{"formula": "free-standing (101)-cut membrane of rutile-structured GeO2 (P42/mnm) comprising 6 cationic layers", "case": "2 O per face swapped for 2 F each, both faces, 2×1 cell of area 46 Å²", "xc": "r2SCAN+rVV10", "remark": "not checked against measurements; the k-mesh can miss a band edge", "EA (bulk band edge, mean of both faces) [eV]": 6.66}
{"formula": "unpassivated germanium (100) in the p(2×2) tilted-dimer structure", "case": "surface Ge atom (bonded to 3 Ge, and to W of the adsorbate; 0.5 Å below the adsorbate-free surface's top heavy atom) beside intact adsorbed WF6, adsorbed at an areal density of 0.78/nm²", "xc": "r2SCAN+rVV10", "remark": "partly dissociated, with a bond stretched by over 18%", "smallest bond length d(Ge–Ge) [angstrom]": 2.43, "largest bond length d(Ge–Ge) [angstrom]": 2.45, "d(Ge–W_ads) [angstrom]": 2.71}
{"formula": "amorphous indium gallium zinc oxide with an atomic ratio of In:Ga:Zn = 3:2:1", "case": "O atom (bonded to 2 In, 1 Ga and 1 Zn; 3.60 Å from the defect) at an O vacancy holding one H (charge -1; as H on metal; the missing O was bonded to 2 In and 2 Ga; nearest metals Ga at 1.6 Å, Ga at 1.7 Å, In at 2.5 Å, In at 2.9 Å and In at 3.5 Å)", "xc": "LAK on r2SCAN geometries", "remark": "such values missed their lab check; a learned potential made the glass; metals trap two of the electrons, and in HSE06 such forms are almost never as stable as charge +1; includes a lasting rearrangement of the glass", "C_Q(¹⁷O) [MHz]": 2.16}
{"formula": "Al(111)/w-Al0.67Sc0.33N(0001)/Al(111) capacitor in short circuit", "case": "8 cation planes thick, ordered alloy with zigzag chains of the rarer cation, fcc Al strained to fit the film, abrupt single-domain model, polarized from bottom to top, with one N vacancy in the layer of cation plane 2 from the bottom, one per 55 Å², neutral cell", "xc": "PBEsol on r2SCAN+rVV10 geometries", "remark": "not checked against measurements; an electrode reconstructed", "uncorrected E_vac relative to N2 at 0 K [eV]": 3.97}
{"formula": "Mg solute at the bcc Mo Σ13 (431)[-111] STGB", "case": "Mo-site substitution, solute areal density 3.95 nm⁻²", "xc": "PBEsol + Landauer transport", "remark": "the same calculation in r2SCAN missed its lab check on pure metals' clean boundaries; may not be converged", "ΔγGB (specific resistance change from the clean GB) [fΩ m²]": 0.185, "Sharvin-corrected specific resistance [fΩ m²]": 0.956, "mean reflection coefficient for electrons [%]": 53.9, "Landauer conductance per unit cross-sectional area [×10¹⁵ S/m²]": 0.5644}
{"formula": "amorphous indium zinc oxide with an atomic In:Zn ratio of 2:1", "case": "O atom (neighbours Zn at 2.06 Å (which has 4 O), In at 2.12 Å (5 O), In at 2.16 Å (5 O), In at 2.52 Å (6 O); 1.9 Å from the defect) at an O vacancy (charge +2; the missing O was bonded to 3 In; nearest metals In at 1.9 Å, In at 2.2 Å, In at 2.5 Å, In at 3.0 Å and In at 3.2 Å), smeared by 1 eV, energy axis anchored to the peak position measured for ZnO", "xc": "LAK with a full core hole on r2SCAN geometries", "remark": "not checked against measurements; a learned potential made the glass", "O K-edge absorption cross section at the 1st of 4 peaks [Mb]": 0.82, "cross section at the 2nd of 4 maxima in the O K-edge NEXAFS [Mb]": 0.85, "σ_abs at the 3rd of 4 O K-edge peaks [Mb]": 0.41, "absolute height of the 4th of 4 oxygen K-edge XAS peaks [Mb]": 0.42}
{"formula": "SiO2(101) (α-cristobalite, 4.9 single silanols/nm²)", "case": "band of the O-H stretch of hydrogen-bonded OH2 bonded to Mg (one mode per cell) at the reacting site before the step Mg-O-H* + HfCl4 → Mg-O-HfCl3* + HCl (earlier: MgCp2 binds at O-H and loses Cp as CpH, then H2O replaces the grafted group's Cp with OH, releasing CpH), cell area 1.6 nm²", "xc": "r2SCAN+rVV10", "remark": "other bonds also changed, which the equation doesn't show", "average bond length for the stretching mode [angstrom]": 0.991, "bond-parallel Cartesian force constant k∥ between the two bonded atoms [eV/Å²]": 36.8, "dHB(H···O) [angstrom]": 1.69}
{"formula": "bare Ni(111)", "case": "ordered monolayer of the thiol C6H6S (R-SH → RS* + ½ H2, R = phenyl), 4.81 molecules per nm², 2 per cell", "xc": "BEEF-vdW on rev-vdW-DF2 geometries", "remark": "this kind of calculation missed its lab check; such changes were mostly too negative", "Φ_coated − Φ_uncoated [eV]": -1.73}
{"formula": "(0001)-oriented α-Al2O3 with a hydroxylated surface (15.3 bridging OH sites/nm²)", "case": "band of the bend of OH bonded to two Al (the 3rd highest in wavenumber of 4 such; one mode per cell) at the reacting site after the step O-SiMe3* + AlMe3 → O-AlMe2* + SiMe4 (earlier: SiMe3(NMe2) binds at O-H and loses NMe2 as HNMe2), cell area 1.4 nm²", "xc": "PBEsol", "remark": "such values missed their lab check in r2SCAN+rVV10; the product may have lower forms; less sure, as it couples to atoms that were held", "harmonic wavenumber [cm⁻¹]": 781}
{"formula": "gas-phase protolysis Pt(CH3)2(cod) + CH3CH2OH → Pt(CH3CH2O)(CH3)(cod) + CH4", "case": "cod: 1,5-cyclooctadiene", "xc": "transition-state theory with Eckart tunneling on ωB97M-V//ωB97X-D3(BJ)", "remark": "this method missed its lab check on rates", "high-pressure-limit log₁₀(reaction efficiency per collision) at 100 °C": -23.0, "high-pressure-limit log₁₀(reaction efficiency per collision) at 200 °C": -19.7, "high-pressure-limit log₁₀(reaction efficiency per collision) at 300 °C": -17.4, "high-pressure-limit log₁₀(reaction efficiency per collision) at 400 °C": -15.8}
{"formula": "ZrO2(-111) (monoclinic, clean surface)", "case": "surface Zr atom (bonded to 6 O, and to C of the adsorbate; 1.1 Å below the adsorbate-free surface's top heavy atom) beside intact adsorbed CO, adsorbed at an areal density of 0.75/nm²", "xc": "r2SCAN ΔSCF on r2SCAN+rVV10 geometries", "remark": "its lab check passed, but had no case like this; its calibration, in a metal, may not carry over; less sure for a transition metal in a compound", "Zr 3d5/2 binding energy (referenced to the vacuum level of the adsorbate-free surface, calibrated to one measured line) [eV]": 186.92}
{"formula": "ZrHfO4", "sg": "Pc, no. 7", "case": "Sr at the Hf position (Sr_Hf), M_tot = 0 μ_B at q = 0, M_tot = 1 μ_B at q = -1", "xc": "HISS", "remark": "one charge is never the lowest (negative U)", "mass-weighted displacement ΔQ between charge states 0 and -1 [amu^½ Å]": 6.95, "peak atomic displacement for the 0/-1 charge-state pair [angstrom]": 0.52}
{"formula": "bixbyite Y2O3", "case": "F–Ca complex (F_O–Ca_Y), charge -1, spin 1/2, on the Y site with 6 O at a mean 2.28 Å, about C1 symmetry, nucleus: O with 4 Y at 2.21 to 2.30 Å, 4.55 Å from the atom with the most spin", "xc": "HSE06", "smallest-magnitude principal value of the ¹⁷O hyperfine tensor [MHz]": -12.1, "principal component of A(¹⁷O) with the second-largest magnitude [MHz]": -12.4, "¹⁷O principal hyperfine coupling constant (largest in magnitude) [MHz]": -22.8, "core correction A1c to the ¹⁷O Fermi-contact hyperfine coupling [MHz]": 2.24}
{"formula": "polar orthorhombic (Pca21) Hf0.5Zr0.5O2 with Mg on 6.25% of the cation sites and compensating vacancies on 3.12% of the O sites", "case": "clamped to the polar phase's (001) plane at +2% biaxial strain, in its own lowest orientation, one quasi-random Hf15Zr15Mg2O62 cell", "xc": "LDA", "remark": "not checked against measurements", "shortest lattice parameter of the pseudocubic cell [angstrom]": 4.938, "intermediate-length cell edge in the pseudocubic setting [angstrom]": 5.102, "largest of the three pseudocubic cell lengths [angstrom]": 5.270}
{"formula": "the reaction CH4* → CH3* + H* on Si-terminated IrSi(011) (axes b < a < c) precovered with 8.9 CH3 per nm²", "case": "1.57 nm² cell", "xc": "optB88-vdW//rev-vdW-DF2", "remark": "the same calculation in rev-vdW-DF2 missed its lab check on clean surfaces' barriers; the layer has a lower arrangement that the search missed; counts from the reactant's rearranged layer; the top may be too high, as its layer is in a higher form than the reactant's", "reverse activation energy relative to the separately adsorbed products [eV]": 1.37, "ETS − E(gas-phase reactant) [eV]": 1.84, "ETS(covered) − ETS(clean), both relative to the gas phase [eV]": 0.81}
{"formula": "monoclinic HfO2", "sg": "P21/c", "case": "Al on Hf's site next to Al on Hf's site, net spin 1 μB at charge -1 and 0 μB at charge -2, in a metastable form at charge -1", "xc": "HSE06", "remark": "one charge is never the lowest (negative U); such values missed their lab check", "effective harmonic phonon energy of the q = -1 potential energy curve in the -1/-2 configuration coordinate diagram [meV]": 32, "ΔE_rel at q = -2, initial geometry q = -1 [eV]": 1.59, "Huang–Rhys factor in charge state -2, starting from the geometry of charge state -1": 39, "effective harmonic phonon energy of the q = -2 potential energy curve in the -1/-2 configuration coordinate diagram [meV]": 36, "emission FWHM at 0 K for electron capture in charge state -1 [eV]": 0.67}